Calculated properties

Task: estimate the r2SCAN with half a core hole result for an O atom (neighbours Zn at 1.98 Å (which has 4 O), Zn at 2.03 Å (5 O), Zn at 2.05 Å (4 O), In at 2.18 Å (5 O)) in a-InGaZnO (In:Ga:Zn = 1:3:6) (defect-free quenched configuration #8, spectral broadening 1 eV, measured ZnO peak used as the energy calibration standard) (remark: not checked against measurements; a learned potential made the glass).
Answer: X-ray absorption cross-section σ at O K-edge peak 1 of 3 1.22 Mb, X-ray absorption cross-section σ at the 2nd of 3 O K-edge peaks 0.92 Mb and peak absorption cross section σ$_{peak}$ at the oxygen K edge (3rd peak out of 3) 0.45 Mb

Q: What does r2SCAN with half a core hole give for an O atom (neighbours Ga at 1.88 Å (which has 4 O), In at 2.17 Å (5 O), In at 2.19 Å (6 O), In at 2.29 Å (6 O)) in amorphous In-Ga oxide (In:Ga = 3:1) (defect-free, quenched sample 5, 1 eV broadening, energy scale calibrated to ZnO's measured peak) (remark: not checked against measurements; a learned potential made the glass)?
A: The X-ray absorption cross-section σ at O K-edge peak 1 of 2 is 1.15 Mb and the X-ray absorption cross-section σ at the 2nd of 2 O K-edge peaks is 1.14 Mb.

Task: estimate the r2SCAN with half a core hole result for an O atom (neighbours Zn at 1.99 Å (which has 4 O), In at 2.17 Å (6 O), In at 2.22 Å (5 O), In at 2.23 Å (6 O)) in amorphous In-Zn-O with In:Zn = 5:1 (defect-free quenched configuration #3, spectral broadening 1 eV, measured ZnO peak used as the energy calibration standard) (remark: not checked against measurements; a learned potential made the glass).
Answer: X-ray absorption cross-section σ at O K-edge peak 1 of 2 1.09 Mb and X-ray absorption cross-section σ at the 2nd of 2 O K-edge peaks 0.92 Mb

Task: estimate the r2SCAN with half a core hole result for an O atom (of a hydroxyl; neighbours Zn at 1.98 Å (which has 4 O), Zn at 2.00 Å (4 O), Zn at 2.09 Å (4 O); H at 1.022 Å; 1.02 Å from the defect) at interstitial H (charge +1; as a hydroxyl; nearest metals Zn at 2.3 Å, Zn at 2.3 Å, Zn at 2.7 Å, Zn at 2.7 Å and Ga at 2.8 Å) in a-InGaZnO (In:Ga:Zn = 2:1:3) (1 eV line broadening, absolute energy scale set by the measured peak of ZnO) (remark: not checked against measurements; a learned potential made the glass).
Answer: X-ray absorption cross-section σ at O K-edge peak 1 of 2 1.06 Mb and X-ray absorption cross-section σ at the 2nd of 2 O K-edge peaks 1.26 Mb

Q: What does r2SCAN with a full core hole give for an O atom (neighbours Zn at 1.77 Å (which has 2 O), Zn at 1.91 Å (4 O), Zn at 1.92 Å (4 O); 3.07 Å from the defect) at an O vacancy (charge +2; the missing O was bonded to 1 Ga and 2 Zn; nearest metals Ga at 1.8 Å, Zn at 2.1 Å, Zn at 2.5 Å, Zn at 3.2 Å and Zn at 3.6 Å) in amorphous Ga-Zn-O with Ga:Zn = 1:5 (1 eV line broadening, absolute energy scale set by the measured peak of ZnO) (remark: not checked against measurements; a learned potential made the glass)?
A: The X-ray absorption cross-section σ at O K-edge peak 1 of 4 is 0.79 Mb, the X-ray absorption cross-section σ at the 2nd of 4 O K-edge peaks is 0.80 Mb, the peak absorption cross section σ$_{peak}$ at the oxygen K edge (3rd peak out of 4) is 0.54 Mb and the cross section at the 4th of 4 maxima in the O K-edge XANES is 0.52 Mb.

Task: estimate the r2SCAN with a full core hole result for an O atom (neighbours Ga at 1.84 Å (which has 4 O), Zn at 1.90 Å (4 O), Zn at 1.91 Å (4 O); 3.25 Å from the defect) at an O vacancy (charge 0; the missing O was bonded to 2 In and 1 Ga; nearest metals In at 1.3 Å, In at 1.8 Å, Ga at 2.9 Å, Zn at 3.3 Å and Zn at 3.5 Å) in a-InGaZnO (In:Ga:Zn = 1:3:2) (1 eV line broadening, absolute energy scale set by the measured peak of ZnO) (remark: not checked against measurements; a learned potential made the glass).
Answer: X-ray absorption cross-section σ at O K-edge peak 1 of 3 1.23 Mb, X-ray absorption cross-section σ at the 2nd of 3 O K-edge peaks 0.86 Mb and peak absorption cross section σ$_{peak}$ at the oxygen K edge (3rd peak out of 3) 0.48 Mb

Task: estimate the r2SCAN with a full core hole result for an O atom (neighbours Ga at 1.84 Å (which has 4 O), Ga at 1.96 Å (5 O), In at 2.12 Å (5 O)) in amorphous In-Ga oxide (In:Ga = 1:5) (defect-free, quenched sample 7, 1 eV broadening, energy scale calibrated to ZnO's measured peak) (remark: not checked against measurements; a learned potential made the glass).
Answer: X-ray absorption cross-section σ at O K-edge peak 1 of 3 1.04 Mb, X-ray absorption cross-section σ at the 2nd of 3 O K-edge peaks 0.79 Mb and peak absorption cross section σ$_{peak}$ at the oxygen K edge (3rd peak out of 3) 0.71 Mb

Q: What does LAK with a full core hole on r2SCAN geometries give for an O atom (neighbours Zn at 2.01 Å (which has 4 O), Zn at 2.04 Å (5 O), In at 2.16 Å (6 O), In at 2.17 Å (5 O)) in amorphous In-Zn oxide (In:Zn = 1:2) (defect-free, quenched sample 6, 1 eV broadening, energy scale calibrated to ZnO's measured peak) (remark: not checked against measurements; a learned potential made the glass)?
A: The X-ray absorption cross-section σ at O K-edge peak 1 of 2 is 0.83 Mb and the X-ray absorption cross-section σ at the 2nd of 2 O K-edge peaks is 0.89 Mb.

Q: What does r2SCAN with a full core hole give for an O atom (neighbours Zn at 1.92 Å (which has 4 O), Zn at 2.01 Å (4 O), In at 2.22 Å (5 O), In at 2.27 Å (6 O)) in amorphous In-Zn oxide (In:Zn = 1:1) (defect-free, quenched sample 7, 1 eV broadening, energy scale calibrated to ZnO's measured peak) (remark: not checked against measurements; a learned potential made the glass)?
A: The X-ray absorption cross-section σ at O K-edge peak 1 of 3 is 0.85 Mb, the X-ray absorption cross-section σ at the 2nd of 3 O K-edge peaks is 1.01 Mb and the peak absorption cross section σ$_{peak}$ at the oxygen K edge (3rd peak out of 3) is 0.53 Mb.

Q: What does r2SCAN with half a core hole give for an O atom (neighbours Zn at 1.93 Å (which has 4 O), Zn at 1.93 Å (4 O), In at 2.02 Å (4 O)) in amorphous In-Zn oxide (In:Zn = 1:3) (defect-free, quenched sample 6, 1 eV broadening, energy scale calibrated to ZnO's measured peak) (remark: not checked against measurements; a learned potential made the glass)?
A: The X-ray absorption cross-section σ at O K-edge peak 1 of 2 is 1.19 Mb and the X-ray absorption cross-section σ at the 2nd of 2 O K-edge peaks is 0.48 Mb.

Task: estimate the r2SCAN with a full core hole result for an O atom (of a hydroxyl; neighbours In at 2.15 Å (which has 5 O), In at 2.16 Å (5 O), In at 2.33 Å (6 O); H at 0.968 Å; 0.97 Å from the defect) at interstitial H (charge +1; as a hydroxyl; nearest metals In at 2.7 Å, In at 2.7 Å, In at 2.9 Å, Zn at 3.1 Å and In at 3.1 Å) in a-InGaZnO (In:Ga:Zn = 10:1:1) (1 eV line broadening, absolute energy scale set by the measured peak of ZnO) (remark: not checked against measurements; a learned potential made the glass).
Answer: X-ray absorption cross-section σ at O K-edge peak 1 of 3 1.67 Mb, X-ray absorption cross-section σ at the 2nd of 3 O K-edge peaks 0.75 Mb and peak absorption cross section σ$_{peak}$ at the oxygen K edge (3rd peak out of 3) 0.74 Mb

Task: estimate the r2SCAN with a full core hole result for an O atom (neighbours Ga at 1.89 Å (which has 4 O), Zn at 2.00 Å (2 O), Zn at 2.13 Å (4 O), In at 2.21 Å (5 O); 2.5 Å from the defect) at an O vacancy (charge 0; the missing O was bonded to 2 In and 1 Zn; nearest metals Zn at 1.6 Å, In at 1.9 Å, In at 2.5 Å, Ga at 3.0 Å and Ga at 3.5 Å) in a-InGaZnO$_4$ at a low density of 4.75 g/cm³ (1 eV line broadening, absolute energy scale set by the measured peak of ZnO) (remark: not checked against measurements; a learned potential made the glass).
Answer: X-ray absorption cross-section σ at O K-edge peak 1 of 3 0.78 Mb, X-ray absorption cross-section σ at the 2nd of 3 O K-edge peaks 1.13 Mb and peak absorption cross section σ$_{peak}$ at the oxygen K edge (3rd peak out of 3) 0.39 Mb